Computed values

Crystal & Space group & Theory & Remark & Result \\
\hline
CuRh$_{2}$MgB & P4/mmm, No. 123 & LDA & doubtful & average DOS within approximately ±0.2 eV of the Fermi level 0.116 states/eV per atom \\
Pb$_{5}$SnTe$_{6}$ & P$\bar{3}$1m, No. 162 & PET-OMat-S (machine-learned potential) & - & volume per atom 36 Å³ per atom \\